Computed values

* WNb3S8 (Cm), niobium-site scandium (site 2 of 3), 1 out of 9: MS-PBEl density of electronic states g(E) within roughly 0.4 eV on either side of the Fermi level 0.486 states/eV per atom
* La5NO2S4 (C2/m): PBEsol mean atomic volume 21.3 Å³ per atom
* ScSe (P63/mmc), neutral Se vacancy (site 2 of 2), 32-atom cell, Sc-rich: SCAN (remark: doubtful: it includes the strain energy of another functional's geometry) formation energy E_f 0.92 eV
* Sc3C2Sb (P63/mmc), Hf substituting for Sc (3-fold site), 1 in 18: HSE06 (remark: doubtful: the cells may differ in a second way, such as a distortion that only some of them made, so their differences needn't come from the stated change) substitution energy -1.53 eV
* H3Fe2O3Cl (R-3m), iron-site chromium (4-fold site), 1 out of 8: r2SCAN total spin moment ms of the cell 32 Bohr magnetons, maximum local spin moment 3.611 Bohr magnetons
* CuBa2LiP2 (P-6m2): SevenNet-l3i5 (machine-learned potential) G_Hill 28.22 GPa, polycrystalline Young's modulus (Hill) 71.29 GPa, C11 91.09 GPa, C12 30.22 GPa, C13 31.98 GPa, C33 81.03 GPa
* chalcopyrite SnZnSb2, tin-site manganese, dopant: Mn, 25%: r2SCAN (remark: doubtful: the moment doesn't fit the electron count, so bands are partly filled on this k-mesh) total spin moment ms of the cell 3.642 Bohr magnetons, maximum local spin moment 4.162 Bohr magnetons
* RhIrMg4Ge2 (P-6m2), (11-20) face, d_slab = 4.3 Å: HSE06 calculated VBM–CBM gap 0.00 eV
* HgCd4STe4 (R3m), (11-20) face, d_slab = 9.0 Å: PBEsol ionisation energy 5.29 eV
* kesterite SnZnCu2S4, zinc-site silver, 1 out of 4: HSE06 calculated largest eigenvalue gap in the neighborhood of the Fermi level 1.166 eV, calculated highest occupied to lowest unoccupied eigenvalue gap 0.000 eV
* Cd2SiGePAs3 (P1): PBEsol calculated VBM–CBM gap 0.43 eV
* cinnabar-type CdTe, cadmium-site rhodium, 1 out of 12: HSE06 (remark: doubtful: the run may have ended in a false, metastable or unconverged electronic or spin state) calculated largest eigenvalue gap in the neighborhood of the Fermi level 0.291 eV, calculated highest occupied to lowest unoccupied eigenvalue gap 0.000 eV, total spin moment ms of the cell 0.250 Bohr magnetons, maximum local spin moment 0.206 Bohr magnetons [observed: undoped CdTe (phase not stated): band gap = 1.5 eV (rounded value)]